Calculated properties

NiNbP₂ [P6₃/mmc, no. 194] by r²SCAN -> lattice constant a 3.374 Å, lattice constant c 11.38 Å
Hf₃Pt₂PdZnIn₂ [Amm2, no. 38] by r²SCAN -> lattice constant a 3.434 Å, lattice constant b 12.95 Å, lattice constant c 7.437 Å, density 13.33 g/cm³, mean distance to the nearest neighbour 2.690 Å, shortest distance between two atoms 2.559 Å
Yb₂MnS₄ [I4₁/amd, no. 141] by GGA-PBEsol -> lattice constant a 7.623 Å, lattice constant c 10.79 Å
RuRhCoAl₃ [P3m1, no. 156], Cd-for-Al substitution (next to 6 Al, 3 Co, 2 Rh and 3 Ru), site fraction 1/18 by r²SCAN -> lattice constant a 4.164 Å, lattice constant c 5.114 Å, mean distance from the doped site to its 14 nearest neighbours 2.757 Å, change in volume per atom 1.491 %
Pd₂In₃ [P3̄m1, no. 164] by r²SCAN -> lattice constant a 4.548 Å, lattice constant c 5.574 Å; vs lab value: a = 4.53, c = 5.5 Å (D5_13 type)
Al₂AsSb [Pmc2₁, no. 26] by GGA-PBEsol -> lattice constant a 4.174 Å, lattice constant b 7.221 Å, lattice constant c 6.859 Å
Y₉Sn₃PTe₅ [C2, no. 5], long dopant–dopant distance by r²SCAN -> lattice constant a 14.42 Å, lattice constant b 13.03 Å, lattice constant c 12.32 Å, shortest distance between the two P atoms 7.523 Å
HfTiSe₂Te₂ [P3̄m1, no. 164] by r2SCAN+D3(BJ) -> lattice constant a 3.750 Å, lattice constant c 12.74 Å
Li₃SrNb₄O₁₂ [Im3̄, no. 204], N-for-O substitution, site fraction 1/24 by r²SCAN -> lattice constant a 7.650 Å, mean distance from the doped site to its 3 nearest neighbours 2.009 Å, change in volume per atom 0.082 %
ZnGaAlS₄ [I4̄, no. 82], Cu-for-Zn substitution, site fraction 1/5 by HSE -> lattice constant a 5.362 Å, lattice constant c 10.31 Å, mean distance from the doped site to its 4 nearest neighbours 2.310 Å, change in volume per atom -0.081 %
Ag2CuSnSe4 [I-4], Fe substituting for Cu, 1 in 4 by r²SCAN -> lattice constant a 5.988 Å, lattice constant c 11.48 Å, mean distance from the doped site to its 4 nearest neighbours 2.407 Å, change in volume per atom 0.962 %
SrBi2S4 [R-3m], Pb substituting for Bi, 1 in 8 by r2SCAN+D3(BJ) -> lattice constant a 4.091 Å, lattice constant c 38.20 Å, mean distance from the doped site to its 6 nearest neighbours 2.918 Å, change in volume per atom -0.389 %
LaNi₂In [Pmma, no. 51], Pb-for-In substitution, site fraction 1/8 by r²SCAN -> lattice constant a 5.283 Å, lattice constant b 4.103 Å, lattice constant c 7.190 Å, mean distance from the doped site to its 4 nearest neighbours 2.725 Å, change in volume per atom 0.624 %
Heusler NbRu₂Al, vanadium-for-Ru substitution, site fraction 1/16 by r²SCAN -> lattice constant a 6.162 Å, mean distance from the doped site to its 8 nearest neighbours 2.689 Å, change in volume per atom 0.394 %
TiSiC2 [P63mc], Zr substituting for Ti, 1 in 8 by r²SCAN -> lattice constant a 3.198 Å, lattice constant c 10.75 Å, mean distance from the doped site to its 4 nearest neighbours 2.129 Å, change in volume per atom 1.650 %
CdHg₃ZnS₅ [Cm, no. 8], Ga-for-Hg substitution (site 3 of 3), site fraction 1/9 by r²SCAN -> lattice constant a 7.096 Å, lattice constant b 4.100 Å, lattice constant c 16.96 Å, mean distance from the doped site to its 4 nearest neighbours 2.318 Å, change in volume per atom -0.470 %
Ti₃Sn [I4/mmm, no. 139] by r²SCAN -> lattice constant a 4.040 Å, lattice constant c 8.794 Å, density 6.069 g/cm³, mean distance to the nearest neighbour 2.857 Å, shortest distance between two atoms 2.857 Å; vs lab value: Ti3Sn (P63/mmc): density 6 g/cm³
HfTi4S10 [P-3m1] by r2SCAN+D3(BJ) -> lattice constant a 3.455 Å, lattice constant c 28.64 Å
Ge₂Si₅C₅ [P3m1, no. 156] by r²SCAN -> lattice constant a 3.195 Å, lattice constant c 16.64 Å
BaCa₃Pd [Pm3̄m, no. 221], Ni-for-Pd substitution, site fraction 1/8 by r²SCAN -> lattice constant a 5.785 Å, mean distance from the doped site to its 6 nearest neighbours 2.847 Å, change in volume per atom -0.583 %
CaIn₂TiO₆ [R3, no. 146], Hg-for-In substitution (site 2 of 2), site fraction 1/14 by r²SCAN -> lattice constant a 5.453 Å, lattice constant c 14.59 Å, mean distance from the doped site to its 6 nearest neighbours 2.318 Å, change in volume per atom 0.588 %
YScCu₂O₄ [P3̄m1, no. 164] by r²SCAN -> lattice constant a 3.381 Å, lattice constant c 11.35 Å
Mn₂Fe₂CoNi₁₁ [Pmmm, no. 47], Cu-for-Fe substitution, site fraction 1/4 by GGA-PBEsol -> lattice constant a 3.490 Å, lattice constant b 6.986 Å, lattice constant c 7.021 Å, mean distance from the doped site to its 12 nearest neighbours 2.471 Å, change in volume per atom -0.143 %
monoclinic Cu2SiS3 [Cc], V substituting for Si, 1 in 6 by r²SCAN -> lattice constant a 6.322 Å, lattice constant b 11.11 Å, lattice constant c 6.323 Å, mean distance from the doped site to its 4 nearest neighbours 2.265 Å, change in volume per atom 0.708 %